Compound  Functional  Remark  Thermochemical threshold energy at 0 K [eV]
gas-phase electron-impact dissociative ionization Al(OAc)<sub>3</sub> + e⁻ → OAc⁺ (rearranged) + Al(OAc)<sub>2</sub> + 2e⁻  r²SCAN-D4//ωB97X-D3(BJ)  not checked against measurements  13.62
gas-phase dissociative electron attachment e⁻ + Ir(allyl)(CO)2 → Ir(allyl)(CO)⁻ + CO  B2GP-PLYP-D3(BJ)//ωB97X-D3(BJ)  not checked against measurements  1.36
the gas-phase dissociative electron attachment e⁻ + TiF3(NH3) → TiF2(NH3)⁻ + F  r²SCAN-D4//ωB97X-D3(BJ)  not checked against measurements  5.78
the gas-phase dissociative ionization e⁻ + GaFI2 → GaFI⁺ + I + 2 e⁻  ωB97M-V//ωB97X-D3(BJ)  not checked against measurements  10.85